DFT results

La/Sc co-doped SrTiO3 perovskite (1 La replacing Sr and 1 Sc replacing Ti per 8 f.u.), one quasi-random cell, stress-free, space group R3 by r2SCAN+rVV10 (remark: not checked against measurements) → calculated VBM–CBM gap 2.58 eV
HfO2 in the orthorhombic Pbcn structure with 12.5% Lu and 12.5% Ta substitution on the cation sublattice, stress-free, one quasi-random Hf24Lu4Ta4O64 cell by DFT (PBEsol) (remark: not checked against measurements) → calculated VBM–CBM gap (counting any defect levels) 4.07 eV
non-polar orthorhombic (Pbcn) HfO2 with Ce on 6.25% of the cation sites, with the dopants filling adjacent cation planes in turn, normal to the polar phase's b axis, stress-free, Hf30Ce2O64 cell by DFT (PBEsol) (remark: not checked against measurements) → calculated VBM–CBM gap (counting any defect levels) 2.29 eV
P42/nmc-phase Hf0.5Zr0.5O2 whose cation sites are 3.12% Mg and whose O sites are 1.56% vacant, the vacancies compensating the dopant, clamped to the polar phase's (111) plane at -3% biaxial strain, in its own lowest orientation, one quasi-random Zr16Hf15MgO63 cell by DFT-LDA (remark: not checked against measurements; the tetragonal cell is distorted, and is tetragonal only on average) → calculated VBM–CBM gap (counting any defect levels) 3.96 eV
polar orthorhombic (Pca21) HfO2 with Co on 9.38% of the cation sites and compensating vacancies on 4.69% of the O sites, stress-free, one quasi-random Hf29Co3O61 cell, lowest unconstrained path found for polarization reversal in 32 formula units by HSE06 on r2SCAN+rVV10 geometries → calculated VBM–CBM gap (at the transition state) 3.58 eV
antipolar orthorhombic (Pbca) ZrO2 with In on 3.12% of the cation sites and Ta on 3.12% of the cation sites, stress-free, one quasi-random Zr30InTaO64 cell by DFT (PBEsol) (remark: not checked against measurements) → calculated VBM–CBM gap (counting any defect levels) 3.61 eV
zinc blende Al0.75Sc0.25N doped with Si on 6.25% of cation sites, charge-compensated by cation vacancies on 2.08% of cation sites, stress-free, one quasi-random Al32Sc12Si3N48 cell by r2SCAN+rVV10 (remark: the same calculation in HSE06 missed its lab check) → calculated VBM–CBM gap (counting any defect levels) 2.32 eV
180° (010) wall between ferroelectric domains of Pca21 orthorhombic HfO2, with the tetragonal pattern reversed and the polar layers in register, which is locally Pbca, at +2% biaxial strain across the polar axis by HSE06 on r2SCAN+rVV10 geometries (remark: not checked against measurements) → calculated VBM–CBM gap (of a single domain, on the supercell's k-mesh) 6.11 eV, calculated VBM–CBM gap (with the walls, on the supercell's k-mesh) 5.96 eV, ΔE_VBM relative to a single domain 0.00 eV, conduction-band edge shift relative to a single domain -0.15 eV
wurtzite AlN with La on 4.17% of the cation sites, stress-free, one quasi-random Al46La2N48 cell, lowest unconstrained path found for polarization reversal in 48 formula units by HSE06 on r2SCAN+rVV10 geometries → calculated VBM–CBM gap (at the transition state) 4.56 eV
polar orthorhombic (Pca21) Hf0.5Zr0.5O2 with La on 6.25% of the cation sites and compensating vacancies on 1.56% of the O sites, (001) film at -1% biaxial strain, one quasi-random Hf15Zr15La2O63 cell, uniform polarization reversal through the tetragonal structure by HSE06 on r2SCAN+rVV10 geometries (remark: the tetragonal structure is distorted) → calculated VBM–CBM gap (at the transition state) 5.55 eV
Ruddlesden-Popper Sr3Ti2O7, (001) film at +2% biaxial strain, space group Fmm2 by DD-PBE0 on r2SCAN+rVV10 geometries (remark: not checked against measurements; functionals give different space groups) → calculated VBM–CBM gap 3.74 eV
polar Pca2₁ phase of ZrO2 with 6.25 cat.% Y and F on 3.12% of anion sites, stress-free, one quasi-random Zr30Y2O62F2 cell, lowest unconstrained path found for polarization reversal in 32 formula units by HSE06 on r2SCAN+rVV10 geometries → calculated VBM–CBM gap (at the transition state) 5.77 eV
monoclinic (P21/c) ZrO2 with Sr on 6.25% of the cation sites and compensating vacancies on 3.12% of the O sites, clamped to the polar phase's (001) plane at 0% biaxial strain, in its own lowest orientation, one quasi-random Zr30Sr2O62 cell by HSE06 on r2SCAN+rVV10 geometries (remark: not checked against measurements) → calculated VBM–CBM gap (counting any defect levels) 4.86 eV
B-substituted wurtzite AlN (6.25% cation-site substitution), stress-free, one quasi-random Al45B3N48 cell by r2SCAN+rVV10 (remark: the same calculation in HSE06 missed its lab check) → calculated VBM–CBM gap (counting any defect levels) 4.93 eV
anatase-phase TiO2 with 1 Sr substituted for Ti and 1 O atom removed in a cell of 12 formula units, lowest arrangement found, stress-free, space group P1 by DD-PBE0 on r2SCAN+rVV10 geometries (remark: not checked against measurements; the anatase cell is partly reconstructed) → calculated VBM–CBM gap 4.23 eV
Sb-substituted wurtzite AlN (16.7% cation-site substitution), stress-free, one quasi-random Al40Sb8N48 cell, lowest unconstrained path found for polarization reversal in 48 formula units by HSE06 on r2SCAN+rVV10 geometries (remark: the saddle is unconfirmed) → calculated VBM–CBM gap (at the transition state) 1.22 eV
Al0.75Sc0.25N (wurtzite), Hf content 6.25% of cation sites, compensating cation vacancies 2.08% of cation sites, (0001) film at -1% biaxial strain, one quasi-random Al32Sc12Hf3N48 cell by DFT (r2SCAN) (remark: the same calculation in HSE06 missed its lab check) → calculated VBM–CBM gap (counting any defect levels) 2.86 eV
orthorhombic antipolar HfO2 (space group No. 61, Pbca) containing boron on 6.25% of its cation sites and charge-balancing oxygen vacancies on 1.56% of its O sites, stress-free, one quasi-random Hf30B2O63 cell by r2SCAN+rVV10 (remark: not checked against measurements) → calculated VBM–CBM gap (counting any defect levels) 4.30 eV
AlN in the flat-layer P6_3/mmc-type hexagonal structure (planarity imposed), 8.33% of cation sites occupied by In, clamped to the wurtzite phase's (0001) plane at 0% biaxial strain, one quasi-random Al44In4N48 cell by HSE06 on r2SCAN+rVV10 geometries (remark: this method missed its lab check) → calculated VBM–CBM gap (counting any defect levels) 4.23 eV
monoclinic P21/c Hf0.5Zr0.5O2 with uncompensated V_O on 1.56% of the O sites, clamped to the polar phase's (111) plane at -2% biaxial strain, in its own lowest orientation, one quasi-random Hf16Zr16O63 cell by DFT-LDA (remark: not checked against measurements; the monoclinic phase is strongly distorted) → calculated VBM–CBM gap (counting any defect levels) 1.36 eV
polar o-phase of Hf0.5Zr0.5O2 (Pca2₁), (111) film at +1% biaxial strain, one quasi-random Hf16Zr16O64 cell by HSE06 on r2SCAN+rVV10 geometries (remark: not checked against measurements) → calculated VBM–CBM gap 5.68 eV
rutile TiO2 with 4 Ta for Ti and 1 Ti vacancy in 12 formula units, lowest arrangement found, stress-free, space group Pm by DD-PBE0 on r2SCAN+rVV10 geometries (remark: not checked against measurements; the rutile cell can't hold a distortion that may lower it) → calculated VBM–CBM gap 3.28 eV
rutile polymorph of TiO2, (101) film at -3% biaxial strain, space group P21/c by DD-PBE0 on r2SCAN+rVV10 geometries (remark: not checked against measurements) → calculated VBM–CBM gap 2.99 eV
5-layer stack of WS2 in AbA BcB CaC AbA CaC stacking, sites lettered from the bottom, anions in capitals by HSE06 on r2SCAN+rVV10 geometries (remark: not checked against measurements) → calculated VBM–CBM gap 1.62 eV